Ti4N5 (C2/m); DFT-PBE; net spin moment 0.00 μB/atom